DFT results

Within DFT-PBEsol, Pb3Ge7C2 (Cm) (on the lattice of Sn3Ge7C2) is found to have a density of states N(E) averaged over approximately E_F ± 0.4 eV of 0.281 states/eV per atom.